Computed values

Sn3GeO8 in Immm, nitrogen atom occupying an oxygen lattice site (N_O), 4h position, fractional coordinates 0, 0.2, 0.5 / r²SCAN with HSE06 band edges / ZPL for capture of a valence-band hole (initial charge state -1): 2.32 eV / relaxation energy E_rel (hole capture, initial charge -1): 0.97 eV / mean phonon energy of the q → q + 1 hole-capture transition with q = -1: 56 meV / lower bound on the Huang–Rhys factor S for hole capture in charge state -1: 17.1 / crossing-point barrier for nonradiative multiphonon hole capture by the center in charge state -1: 0.47 eV / PL peak position for radiative hole capture by the -1 charge state: 1.35 eV
IrRhHf2As2 in Pm, tin atom occupying an arsenic lattice site (Sn_As), 1b site (0.62, 0.5, 0.38) / HSE06 / (1-/0) acceptor level above the valence band: 0.01 eV / (1-/0) acceptor level below the conduction band: 0.55 eV
TcP3 in Pnma, (201) surface, ending in P over P, P and P, from the bulk band edges / HSE06 / electron affinity χ: 4.76 eV
AlTbSr2Se5 in Cmc21, lithium atom occupying a strontium lattice site (Li_Sr), site at 0 0.12 0, multiplicity 4, Wyckoff letter a / r²SCAN+rVV10 with HSE06 band edges / number of unpaired electrons (q = +1): 0.00 / number of unpaired electrons (q = 0): 1 / number of unpaired electrons (q = -1): 0.00